| crystal | case | functional | remark | result |
|---|---|---|---|---|
| HfCl4 on the (101) surface of α-cristobalite SiO2 carrying 4.9 Si–CH3 groups per nm² | coverage 0.61 per nm², intact | HSE06-D3//r²SCAN+rVV10 | not checked against measurements | adsorption energy (negative if bound) -0.44 eV |
| Pt(MeCp)Me3 adsorbed on bare anatase TiO2(101) | coverage 0.86 per nm², intact | HSE06-D3//r²SCAN+rVV10 | not checked against measurements | adsorption energy (negative if bound) -1.10 eV |
| NH3 adsorbed on the bare a-HfO2 surface (a = amorphous) | coverage 0.84 per nm², intact | HSE06-D3//r²SCAN+rVV10 | not checked against measurements; one small patch, and a learned potential made the glass | adsorption energy (negative if bound) -1.85 eV |
| Hf(OiPr)4 adsorbed on hydroxylated α-Al2O3(0001), with 15.3 bridging OH per nm² | coverage 0.73 per nm², intact | r²SCAN+rVV10 | not checked against measurements; counts from the monomer, though the vapour can be largely dimers | adsorption energy (negative if bound) -2.22 eV |
| Cl2 on the Ru(0001) surface covered by one monolayer of H occupying fcc threefold hollows | coverage 0.99 per nm², intact | vdW-DF2 | not checked against measurements; at best metastable, as a reacted form is lower in r2SCAN+rVV10 | adsorption energy (negative if bound) -0.28 eV |
| SiH3(NMe2) adsorbed on Si(100)-(2×1), with one Cl on each dimer atom | coverage 0.85 per nm², intact | rev-vdW-DF2//r²SCAN+rVV10 | not checked against measurements | adsorption energy (negative if bound) -0.30 eV |
| AuMe3(PMe3) adsorbed on bare Cu(111) | coverage 0.67 per nm², intact | r²SCAN+rVV10 | this method missed its lab check | adsorption energy (negative if bound) -1.29 eV |
| atomic Cl adsorbed on fluorinated bixbyite In2O3(111), with 3.4 bridging F per nm² | coverage 0.56 per nm² | r²SCAN+rVV10 | not checked against measurements; the gap nearly closes, so it's sensitive to the cell and method | adsorption energy (negative if bound) -1.43 eV; E(adsorbate/surface) − E(surface) − ½E(Cl2) -0.12 eV |
| N2H4 on Mo(110) | - | r²SCAN+rVV10//rev-vdW-DF2 | the same calculation in rev-vdW-DF2 missed its lab check | adsorption energy E_ads (negative = bound) -1.88 eV; formation energy w.r.t. NH3(g) + H2(g) 0.17 eV |